DFT results

With HSE06, we obtain for the (Mg_In + Mg_In) complex in bixbyite indium oxide [Ia-3, no. 206] (charge -1, spin 1/2, on the In site with 6 O at a mean 2.18 Å and the In site with 6 O at a mean 2.19 Å, about C1 symmetry, nucleus: Mg with 6 O at 2.12 to 2.26 Å, part of the defect, 2.26 Å from the atom with the most spin) (remark: this charge is never the stable one; the isotropic part lacks core polarization) a principal ²⁵Mg hyperfine value (smallest in size) of 1.31 MHz, a principal ²⁵Mg hyperfine value (middle in size) of 1.94 MHz and a principal ²⁵Mg hyperfine value (largest in size) of 1.95 MHz.
Calculations on Mg on C's site next to Si on C's site in C [Fd-3m] (charge +1, spin 1/2, about Cs symmetry, nucleus: Mg with 9 C at 1.82 to 2.12 Å and 1 Si at 2.23 Å, part of the defect, 1.85 Å from the atom with the most spin) with HSE06 (remark: probably depends on the cell's size; the isotropic part lacks core polarization) yield a principal ²⁵Mg hyperfine value (smallest in size) of 3.04 MHz, a principal ²⁵Mg hyperfine value (middle in size) of -3.05 MHz and a principal ²⁵Mg hyperfine value (largest in size) of 3.10 MHz.
With HSE06, we obtain for the (Mg_B + V_N) complex in h-boron nitride (at the measured lattice, charge +1, spin 1/2, about Cs symmetry, nucleus: Mg with 3 N at 1.98 to 2.19 Å, part of the defect, 1.98 Å from the atom with the most spin) (remark: the isotropic part lacks core polarization) a principal ²⁵Mg hyperfine value (smallest in size) of 9.60 MHz, a principal ²⁵Mg hyperfine value (middle in size) of 12.1 MHz and a principal ²⁵Mg hyperfine value (largest in size) of 12.5 MHz.
Calculations on Mg on Hf's site next to N on O's site in monoclinic HfO2 [P21/c] (charge 0, spin 1/2, on the O site with 3 Hf at a mean 2.08 Å, about C1 symmetry, nucleus: Mg with 6 O at 2.01 to 2.29 Å and 1 N at 2.37 Å, part of the defect, 2.37 Å from the atom with the most spin) with HSE06 (remark: the isotropic part lacks core polarization) yield a principal ²⁵Mg hyperfine value (smallest in size) of 2.46 MHz, a principal ²⁵Mg hyperfine value (middle in size) of 3.17 MHz and a principal ²⁵Mg hyperfine value (largest in size) of 3.63 MHz.
With HSE06, we obtain for the (Hf_Al + Mg_Al) complex in alpha-alumina (charge -1, spin 1/2, about C3 symmetry, nucleus: Mg with 6 O at 1.96 to 2.13 Å, part of the defect, 2.78 Å from the atom with the most spin) (remark: the isotropic part lacks core polarization) a principal ²⁵Mg hyperfine value (smallest in size) of 0.26 MHz, a principal ²⁵Mg hyperfine value (middle in size) of 0.26 MHz and a principal ²⁵Mg hyperfine value (largest in size) of -0.93 MHz.
With HSE06, we obtain for the point defect Mn_Mg in rock salt magnesium oxide (charge +1, spin 2, about D4h symmetry, nucleus: Mg with 6 O at 2.07 to 2.12 Å, 2.99 Å from the atom with the most spin, mean of 4 alike) (remark: the isotropic part lacks core polarization) a principal ²⁵Mg hyperfine value (smallest in size) of -0.13 MHz, a principal ²⁵Mg hyperfine value (middle in size) of -0.14 MHz and a principal ²⁵Mg hyperfine value (largest in size) of -0.68 MHz.